| Formula | Symmetry | Theory | Remark | Result | lab value |
|---|---|---|---|---|---|
| LiCo4GaO8 | P63mc | r2SCAN+U | - | lattice thermal conductivity along a at 300 K by the Boltzmann equation in r2SCAN+U 48.31 W/(m K); lattice thermal conductivity along b at 300 K by the Boltzmann equation in r2SCAN+U 48.31 W/(m K); lattice thermal conductivity along c at 300 K by the Boltzmann equation in r2SCAN+U 40.86 W/(m K); lattice thermal conductivity in its best direction at 300 K by the Boltzmann equation in r2SCAN+U 48.31 W/(m K); free path beyond which half of the heat is carried at 300 K by the Boltzmann equation in r2SCAN+U 157.2 nm; mean lattice thermal conductivity with one isotope of each element at 300 K by the Boltzmann equation in r2SCAN+U 46.46 W/(m K) | - |
| tetragonal MgNiO2 | P4_2/mmc, #131 | r2SCAN+U | without scattering by spins | lattice thermal conductivity along a at 300 K by the Boltzmann equation in r2SCAN+U 39.12 W/(m K); lattice thermal conductivity along b at 300 K by the Boltzmann equation in r2SCAN+U 39.12 W/(m K); lattice thermal conductivity along c at 300 K by the Boltzmann equation in r2SCAN+U 39.84 W/(m K); lattice thermal conductivity in its best direction at 300 K by the Boltzmann equation in r2SCAN+U 39.84 W/(m K); mean lattice thermal conductivity with one isotope of each element at 300 K by the Boltzmann equation in r2SCAN+U 40.42 W/(m K) | - |
| monoclinic Mg2NiO3 | C2/m, #12 | r2SCAN+U | without scattering by spins | lattice thermal conductivity along a at 300 K by the Boltzmann equation in r2SCAN+U 26.45 W/(m K); lattice thermal conductivity along b at 300 K by the Boltzmann equation in r2SCAN+U 22.61 W/(m K); lattice thermal conductivity along c at 300 K by the Boltzmann equation in r2SCAN+U 24.86 W/(m K); lattice thermal conductivity in its best direction at 300 K by the Boltzmann equation in r2SCAN+U 27.02 W/(m K); mean lattice thermal conductivity with one isotope of each element at 300 K by the Boltzmann equation in r2SCAN+U 25.40 W/(m K) | - |
| monoclinic Mg2VO3 | C2/m, #12 | r2SCAN+U | without scattering by spins | lattice thermal conductivity along a at 300 K by the Boltzmann equation in r2SCAN+U 26.48 W/(m K); lattice thermal conductivity along b at 300 K by the Boltzmann equation in r2SCAN+U 21.82 W/(m K); lattice thermal conductivity along c at 300 K by the Boltzmann equation in r2SCAN+U 26.36 W/(m K); lattice thermal conductivity in its best direction at 300 K by the Boltzmann equation in r2SCAN+U 27.16 W/(m K); mean lattice thermal conductivity with one isotope of each element at 300 K by the Boltzmann equation in r2SCAN+U 25.66 W/(m K) | - |
| YMnFeO5 | Pbam | r2SCAN+U | without scattering by spins | lattice thermal conductivity along a at 300 K by the Boltzmann equation in r2SCAN+U 7.10 W/(m K); lattice thermal conductivity along b at 300 K by the Boltzmann equation in r2SCAN+U 10.24 W/(m K); lattice thermal conductivity along c at 300 K by the Boltzmann equation in r2SCAN+U 12.42 W/(m K); lattice thermal conductivity in its best direction at 300 K by the Boltzmann equation in r2SCAN+U 12.42 W/(m K); mean lattice thermal conductivity with one isotope of each element at 300 K by the Boltzmann equation in r2SCAN+U 9.96 W/(m K) | - |
| O1-CoO2 | P-3m1, #164 | r2SCAN+U+rVV10 | without scattering by spins | lattice thermal conductivity along a at 300 K by the Boltzmann equation in r2SCAN+U 235.96 W/(m K); lattice thermal conductivity along b at 300 K by the Boltzmann equation in r2SCAN+U 235.96 W/(m K); lattice thermal conductivity along c at 300 K by the Boltzmann equation in r2SCAN+U 5.88 W/(m K); mean lattice thermal conductivity with one isotope of each element at 300 K by the Boltzmann equation in r2SCAN+U 159.65 W/(m K); lattice thermal conductivity in its best direction at 300 K by the Boltzmann equation in r2SCAN+U 235.96 W/(m K) | - |
| trigonal YCrTeO6 | P-31c, #163 | r2SCAN+U | without scattering by spins | lattice thermal conductivity along a at 300 K by the Boltzmann equation in r2SCAN+U 14.13 W/(m K); lattice thermal conductivity along b at 300 K by the Boltzmann equation in r2SCAN+U 14.13 W/(m K); lattice thermal conductivity along c at 300 K by the Boltzmann equation in r2SCAN+U 9.53 W/(m K); lattice thermal conductivity in its best direction at 300 K by the Boltzmann equation in r2SCAN+U 14.13 W/(m K); mean lattice thermal conductivity with one isotope of each element at 300 K by the Boltzmann equation in r2SCAN+U 12.73 W/(m K) | - |
| LiCo(PO4)F | P-1 | r2SCAN+U | without scattering by spins | lattice thermal conductivity along a at 300 K by the Boltzmann equation in r2SCAN+U 4.01 W/(m K); lattice thermal conductivity along b at 300 K by the Boltzmann equation in r2SCAN+U 5.51 W/(m K); lattice thermal conductivity along c at 300 K by the Boltzmann equation in r2SCAN+U 4.25 W/(m K); lattice thermal conductivity in its best direction at 300 K by the Boltzmann equation in r2SCAN+U 5.53 W/(m K); mean lattice thermal conductivity with one isotope of each element at 300 K by the Boltzmann equation in r2SCAN+U 4.46 W/(m K) | - |
| SrCuO2 | Cmcm | r2SCAN+U | without scattering by spins | lattice thermal conductivity along a at 300 K by the Boltzmann equation in r2SCAN+U 5.23 W/(m K); lattice thermal conductivity along b at 300 K by the Boltzmann equation in r2SCAN+U 6.36 W/(m K); lattice thermal conductivity along c at 300 K by the Boltzmann equation in r2SCAN+U 11.27 W/(m K); lattice thermal conductivity in its best direction at 300 K by the Boltzmann equation in r2SCAN+U 11.27 W/(m K); mean lattice thermal conductivity with one isotope of each element at 300 K by the Boltzmann equation in r2SCAN+U 7.65 W/(m K) | - |
| monoclinic Y5Mo2O12 | C2, #5 | r2SCAN+U | without scattering by spins | lattice thermal conductivity along a at 300 K by the Boltzmann equation in r2SCAN+U 2.23 W/(m K); lattice thermal conductivity along b at 300 K by the Boltzmann equation in r2SCAN+U 1.74 W/(m K); lattice thermal conductivity along c at 300 K by the Boltzmann equation in r2SCAN+U 1.92 W/(m K); lattice thermal conductivity in its best direction at 300 K by the Boltzmann equation in r2SCAN+U 2.23 W/(m K); mean lattice thermal conductivity with one isotope of each element at 300 K by the Boltzmann equation in r2SCAN+U 1.96 W/(m K) | - |
| CaFeF5 | P21/c | r2SCAN+U | without scattering by spins | lattice thermal conductivity along a at 300 K by the Boltzmann equation in r2SCAN+U 1.62 W/(m K); lattice thermal conductivity along b at 300 K by the Boltzmann equation in r2SCAN+U 1.86 W/(m K); lattice thermal conductivity along c at 300 K by the Boltzmann equation in r2SCAN+U 1.89 W/(m K); lattice thermal conductivity in its best direction at 300 K by the Boltzmann equation in r2SCAN+U 1.92 W/(m K); mean lattice thermal conductivity with one isotope of each element at 300 K by the Boltzmann equation in r2SCAN+U 1.80 W/(m K) | - |
| TlCuO | I4/m | r2SCAN+U | - | lattice thermal conductivity along a at 300 K by the Boltzmann equation in r2SCAN+U 0.64 W/(m K); lattice thermal conductivity along b at 300 K by the Boltzmann equation in r2SCAN+U 0.64 W/(m K); lattice thermal conductivity along c at 300 K by the Boltzmann equation in r2SCAN+U 0.68 W/(m K); lattice thermal conductivity in its best direction at 300 K by the Boltzmann equation in r2SCAN+U 0.68 W/(m K); free path beyond which half of the heat is carried at 300 K by the Boltzmann equation in r2SCAN+U 7.2 nm; mean lattice thermal conductivity with one isotope of each element at 300 K by the Boltzmann equation in r2SCAN+U 0.65 W/(m K) | - |
| hexagonal CuAlO2 | P6_3/mmc, #194 | r2SCAN+U | - | lattice thermal conductivity along a at 300 K by the Boltzmann equation in r2SCAN+U 52.37 W/(m K); lattice thermal conductivity along b at 300 K by the Boltzmann equation in r2SCAN+U 52.37 W/(m K); lattice thermal conductivity along c at 300 K by the Boltzmann equation in r2SCAN+U 78.26 W/(m K); lattice thermal conductivity in its best direction at 300 K by the Boltzmann equation in r2SCAN+U 78.26 W/(m K); free path beyond which half of the heat is carried at 300 K by the Boltzmann equation in r2SCAN+U 81.0 nm; mean lattice thermal conductivity with one isotope of each element at 300 K by the Boltzmann equation in r2SCAN+U 62.10 W/(m K) | CuAlO2 (delafossite, R-3m): thermal conductivity 3.5 W/(m K) (298 K), thermal conductivity 3.5 W/(m K) (298 K, bulk material) |
| Ba2SrY2Cu2PtO10 | C2/m | r2SCAN+U | without scattering by spins | lattice thermal conductivity along a at 300 K by the Boltzmann equation in r2SCAN+U 3.70 W/(m K); lattice thermal conductivity along b at 300 K by the Boltzmann equation in r2SCAN+U 4.47 W/(m K); lattice thermal conductivity along c at 300 K by the Boltzmann equation in r2SCAN+U 3.79 W/(m K); lattice thermal conductivity in its best direction at 300 K by the Boltzmann equation in r2SCAN+U 4.47 W/(m K); mean lattice thermal conductivity with one isotope of each element at 300 K by the Boltzmann equation in r2SCAN+U 3.89 W/(m K) | - |
| YCuO2 | P63/mmc | r2SCAN+U | - | lattice thermal conductivity along a at 300 K by the Boltzmann equation in r2SCAN+U 17.48 W/(m K); lattice thermal conductivity along b at 300 K by the Boltzmann equation in r2SCAN+U 17.48 W/(m K); lattice thermal conductivity along c at 300 K by the Boltzmann equation in r2SCAN+U 27.94 W/(m K); lattice thermal conductivity in its best direction at 300 K by the Boltzmann equation in r2SCAN+U 27.94 W/(m K); free path beyond which half of the heat is carried at 300 K by the Boltzmann equation in r2SCAN+U 174.4 nm; mean lattice thermal conductivity with one isotope of each element at 300 K by the Boltzmann equation in r2SCAN+U 21.33 W/(m K) | - |
| orthorhombic HfVO3 | Cmcm, #63 | r2SCAN+U | without scattering by spins | lattice thermal conductivity along a at 300 K by the Boltzmann equation in r2SCAN+U 26.66 W/(m K); lattice thermal conductivity along b at 300 K by the Boltzmann equation in r2SCAN+U 11.65 W/(m K); lattice thermal conductivity along c at 300 K by the Boltzmann equation in r2SCAN+U 21.32 W/(m K); lattice thermal conductivity in its best direction at 300 K by the Boltzmann equation in r2SCAN+U 26.66 W/(m K); mean lattice thermal conductivity with one isotope of each element at 300 K by the Boltzmann equation in r2SCAN+U 19.98 W/(m K) | - |
| monoclinic Na4NiO3 | C2/m, #12 | r2SCAN+U | - | lattice thermal conductivity along a at 300 K by the Boltzmann equation in r2SCAN+U 1.86 W/(m K); lattice thermal conductivity along b at 300 K by the Boltzmann equation in r2SCAN+U 1.68 W/(m K); lattice thermal conductivity along c at 300 K by the Boltzmann equation in r2SCAN+U 1.40 W/(m K); lattice thermal conductivity in its best direction at 300 K by the Boltzmann equation in r2SCAN+U 2.22 W/(m K); free path beyond which half of the heat is carried at 300 K by the Boltzmann equation in r2SCAN+U 5.5 nm; mean lattice thermal conductivity with one isotope of each element at 300 K by the Boltzmann equation in r2SCAN+U 1.77 W/(m K) | - |
| tetragonal ZnNi2O4 | I4_1/a, #88 | r2SCAN+U | without scattering by spins | lattice thermal conductivity along a at 300 K by the Boltzmann equation in r2SCAN+U 21.54 W/(m K); lattice thermal conductivity along b at 300 K by the Boltzmann equation in r2SCAN+U 21.54 W/(m K); lattice thermal conductivity along c at 300 K by the Boltzmann equation in r2SCAN+U 22.82 W/(m K); lattice thermal conductivity in its best direction at 300 K by the Boltzmann equation in r2SCAN+U 22.82 W/(m K); mean lattice thermal conductivity with one isotope of each element at 300 K by the Boltzmann equation in r2SCAN+U 22.55 W/(m K) | - |
| h-MnScO3 | - | r2SCAN+U | without scattering by spins | lattice thermal conductivity along a at 300 K by the Boltzmann equation in r2SCAN+U 7.37 W/(m K); lattice thermal conductivity along b at 300 K by the Boltzmann equation in r2SCAN+U 7.37 W/(m K); lattice thermal conductivity along c at 300 K by the Boltzmann equation in r2SCAN+U 12.12 W/(m K); lattice thermal conductivity in its best direction at 300 K by the Boltzmann equation in r2SCAN+U 12.12 W/(m K); mean lattice thermal conductivity with one isotope of each element at 300 K by the Boltzmann equation in r2SCAN+U 8.96 W/(m K) | - |
| orthorhombic NaNi2O4 | Pmmn, #59 | r2SCAN+U | without scattering by spins | lattice thermal conductivity along a at 300 K by the Boltzmann equation in r2SCAN+U 2.62 W/(m K); lattice thermal conductivity along b at 300 K by the Boltzmann equation in r2SCAN+U 19.13 W/(m K); lattice thermal conductivity along c at 300 K by the Boltzmann equation in r2SCAN+U 12.71 W/(m K); lattice thermal conductivity in its best direction at 300 K by the Boltzmann equation in r2SCAN+U 19.13 W/(m K); mean lattice thermal conductivity with one isotope of each element at 300 K by the Boltzmann equation in r2SCAN+U 11.87 W/(m K) | - |
| CuMoO4-III | - | r2SCAN+U | without scattering by spins | lattice thermal conductivity along a at 300 K by the Boltzmann equation in r2SCAN+U 5.23 W/(m K); lattice thermal conductivity along b at 300 K by the Boltzmann equation in r2SCAN+U 6.65 W/(m K); lattice thermal conductivity along c at 300 K by the Boltzmann equation in r2SCAN+U 4.70 W/(m K); lattice thermal conductivity in its best direction at 300 K by the Boltzmann equation in r2SCAN+U 8.28 W/(m K); mean lattice thermal conductivity with one isotope of each element at 300 K by the Boltzmann equation in r2SCAN+U 5.87 W/(m K) | - |
| hexagonal MoBO3 | P6_3/m, #176 | r2SCAN+U | without scattering by spins | lattice thermal conductivity along a at 300 K by the Boltzmann equation in r2SCAN+U 23.45 W/(m K); lattice thermal conductivity along b at 300 K by the Boltzmann equation in r2SCAN+U 23.45 W/(m K); lattice thermal conductivity along c at 300 K by the Boltzmann equation in r2SCAN+U 36.18 W/(m K); lattice thermal conductivity in its best direction at 300 K by the Boltzmann equation in r2SCAN+U 36.18 W/(m K); mean lattice thermal conductivity with one isotope of each element at 300 K by the Boltzmann equation in r2SCAN+U 29.78 W/(m K) | - |
| monoclinic MoOF3 | Cm, #8 | r2SCAN+U+rVV10 | without scattering by spins | lattice thermal conductivity along a at 300 K by the Boltzmann equation in r2SCAN+U 5.89 W/(m K); lattice thermal conductivity along b at 300 K by the Boltzmann equation in r2SCAN+U 1.34 W/(m K); lattice thermal conductivity along c at 300 K by the Boltzmann equation in r2SCAN+U 6.25 W/(m K); mean lattice thermal conductivity with one isotope of each element at 300 K by the Boltzmann equation in r2SCAN+U 4.53 W/(m K); lattice thermal conductivity in its best direction at 300 K by the Boltzmann equation in r2SCAN+U 6.29 W/(m K) | - |
| CuZnVO4 | Imma | r2SCAN+U | without scattering by spins | lattice thermal conductivity along a at 300 K by the Boltzmann equation in r2SCAN+U 10.01 W/(m K); lattice thermal conductivity along b at 300 K by the Boltzmann equation in r2SCAN+U 7.13 W/(m K); lattice thermal conductivity along c at 300 K by the Boltzmann equation in r2SCAN+U 8.18 W/(m K); lattice thermal conductivity in its best direction at 300 K by the Boltzmann equation in r2SCAN+U 10.93 W/(m K); mean lattice thermal conductivity with one isotope of each element at 300 K by the Boltzmann equation in r2SCAN+U 8.78 W/(m K) | - |